DFT-r2SCAN predicts that Al$_9$Pd$_3$Y [R32] has a volume-normalized absorption cross section of a small nanosphere in water (400–700 nm) of 10 μm²/μm³ and a volume-normalized absorption cross section of a small nanosphere in water (700–1350 nm) of 4.7 μm²/μm³.

DFT-r2SCAN gives Mg$_2$YZn$_9$ [R$\bar{3}$m] a volume-normalized absorption cross section of a small nanosphere in water (400–700 nm) of 9.7 μm²/μm³ and a volume-normalized absorption cross section of a small nanosphere in water (700–1350 nm) of 3.6 μm²/μm³.

DFT-r2SCAN predicts that CaIn$_2$Mg [Fm$\bar{3}$m] has a volume-normalized absorption cross section of a small nanosphere in water (400–700 nm) of 20 μm²/μm³ and a volume-normalized absorption cross section of a small nanosphere in water (700–1350 nm) of 2.2 μm²/μm³.

DFT-r2SCAN gives Sc5Mg2 [I4/mmm] a volume-normalized absorption cross section of a small nanosphere in water (400–700 nm) of 21 μm²/μm³ and a volume-normalized absorption cross section of a small nanosphere in water (700–1350 nm) of 5.9 μm²/μm³.

DFT-r2SCAN gives La4PtAg3 [P4/mmm] a volume-normalized absorption cross section of a small nanosphere in water (400–700 nm) of 25 μm²/μm³ and a volume-normalized absorption cross section of a small nanosphere in water (700–1350 nm) of 8.5 μm²/μm³.

DFT-r2SCAN gives Ni$_4$Pd [Immm] a volume-normalized absorption cross section of a small nanosphere in water (400–700 nm) of 14 μm²/μm³ and a volume-normalized absorption cross section of a small nanosphere in water (700–1350 nm) of 3.1 μm²/μm³.

DFT-r2SCAN predicts that Al$_8$Cu$_4$Th [I4/mmm] has a volume-normalized absorption cross section of a small nanosphere in water (400–700 nm) of 11 μm²/μm³ and a volume-normalized absorption cross section of a small nanosphere in water (700–1350 nm) of 2.9 μm²/μm³.

DFT-r2SCAN predicts that CoGe$_3$Zr [Cmmm] has a volume-normalized absorption cross section of a small nanosphere in water (400–700 nm) of 11 μm²/μm³ and a volume-normalized absorption cross section of a small nanosphere in water (700–1350 nm) of 4.6 μm²/μm³.

DFT-r2SCAN predicts that Ir$_2$NiZn$_4$ [I4/mmm] has a volume-normalized absorption cross section of a small nanosphere in water (400–700 nm) of 19 μm²/μm³ and a volume-normalized absorption cross section of a small nanosphere in water (700–1350 nm) of 4.2 μm²/μm³.

DFT-r2SCAN gives Pt5Cu2In [Pbam] a volume-normalized absorption cross section of a small nanosphere in water (400–700 nm) of 16 μm²/μm³ and a volume-normalized absorption cross section of a small nanosphere in water (700–1350 nm) of 3.4 μm²/μm³.

DFT-r2SCAN predicts that As$_2$NiTa [P$\bar{3}$m1] has a volume-normalized absorption cross section of a small nanosphere in water (400–700 nm) of 14 μm²/μm³ and a volume-normalized absorption cross section of a small nanosphere in water (700–1350 nm) of 5.1 μm²/μm³.

DFT-r2SCAN predicts that Mo$_2$NPtW [P4/mmm] has a volume-normalized absorption cross section of a small nanosphere in water (400–700 nm) of 11 μm²/μm³ and a volume-normalized absorption cross section of a small nanosphere in water (700–1350 nm) of 3.7 μm²/μm³.

DFT-r2SCAN gives η-Al$_2$NiOTi$_3$ a volume-normalized absorption cross section of a small nanosphere in water (400–700 nm) of 16 μm²/μm³ and a volume-normalized absorption cross section of a small nanosphere in water (700–1350 nm) of 5.4 μm²/μm³.

DFT-r2SCAN predicts that Ga$_2$LaRh$_2$Sc [P$\bar{3}$m1] has a volume-normalized absorption cross section of a small nanosphere in water (400–700 nm) of 18 μm²/μm³ and a volume-normalized absorption cross section of a small nanosphere in water (700–1350 nm) of 5.7 μm²/μm³.

DFT-r2SCAN predicts that BrCu$_6$O$_8$Tl [Fm$\bar{3}$m] has a volume-normalized absorption cross section of a small nanosphere in water (400–700 nm) of 21 μm²/μm³ and a volume-normalized absorption cross section of a small nanosphere in water (700–1350 nm) of 6.3 μm²/μm³.

DFT-r2SCAN gives CsCl-type LiPd [Pm-3m] a volume-normalized absorption cross section of a small nanosphere in water (400–700 nm) of 23 μm²/μm³ and a volume-normalized absorption cross section of a small nanosphere in water (700–1350 nm) of 7.4 μm²/μm³.